First-principles data

the Rb4Pd2O(AsO4)2 (120) surface [P4_2/m] was studied in r2SCAN+rVV10 (remark: perhaps lowered by a distortion), where its surface energy equals 0.3 J/m².
Within r2SCAN+rVV10, the LiOH·H2O (10-1) surface [C2/m] is found to have a surface energy of 0.4 J/m².
Within DFT-r2SCAN, the (10-14) surface of Nb3O [R-3c] is found to have a surface energy of 2.1 J/m².
the ScRhIr5SnB (101) surface [Imm2] was studied in DFT-r2SCAN, where its surface energy equals 2.2 J/m².
Within DFT-r2SCAN, the (10-1) surface of Li2Mn3Si3O10 [C2/c] is found to have a surface energy of 0.8 J/m².
Within r2SCAN+rVV10, the (12-32) surface of thorium bismuth antimonide (Th3BiSb3) [R3c] is found to have a surface energy of 1.1 J/m².
Within r2SCAN+rVV10, the intermetallic CaHgSn (101) surface [Pnma] is found to have a surface energy of 0.7 J/m².
The (01-18) surface of aluminum chromium oxide (Al3CrO6) [R32] was studied in r2SCAN+U, where its surface energy equals 1.8 J/m².
Within DFT-r2SCAN, the intermetallic Ti2MoFe6 (11-23) surface [R-3m] is found to have a surface energy of 2.7 J/m².
the Be4P2S (116) surface [I-4m2] was studied in DFT-r2SCAN, where its surface energy equals 0.8 J/m².
the GaSbS3 (001) surface [Pnma] was studied in r2SCAN+rVV10, where its surface energy equals 0.2 J/m².
The (331) surface of strontium manganese oxide (SrMn3O4) [P-43m] was studied in DFT-r2SCAN (remark: may be polar), where its surface energy equals 0.8 J/m².
The (001) surface of barium titanium nitride (BaTi18N18) [P4/mmm] (another cut) was studied in DFT-r2SCAN, where its surface energy equals 0.5 J/m².
Within DFT-r2SCAN, the Li6Mn2ON2S (110) surface [Pc] (remark: perhaps lowered by a distortion) is found to have a surface energy of 1.0 J/m².
The (102) surface of nickel palladium antimonide (NiPd6Sb) [P4/nmm] was studied in DFT-r2SCAN, where its surface energy equals 1.6 J/m².
The (331) surface of rubidium potassium phosphide (RbK2P) [Fm-3m] was studied in DFT-r2SCAN (remark: perhaps lowered by a distortion), where its surface energy equals 0.2 J/m².